Calculated properties

* SrCaCr2O8 (I-4m2), (100) surface, 3.7 Å film: HSEsol VBM depth below vacuum 8.2 eV
* hexagonal SrRuO3 (monostrontium ruthenate) (P63/mmc, no. 194): PBEsol+DMFT largest long-lived d-shell local moment in the paramagnetic state 0.689 Bohr magnetons, largest instantaneous d-shell magnetic moment 1.643 Bohr magnetons, quasiparticle mass renormalization 1.777
* monoclinic Ba2SiO4 (dibarium silicate) (P21/m, no. 11): MACE-MPA-0 (machine-learned potential) formation enthalpy -3.1 eV/atom; vs experimental value: Ba2SiO4 (Pnma): formation enthalpy -2287.8 kJ/mol (298 K)
* tetragonal Zn3Se2Te (I-4m2, no. 119), (100) surface plane, 4.1 Å thin film: r2SCAN+SOC VBM depth below vacuum 5.6 eV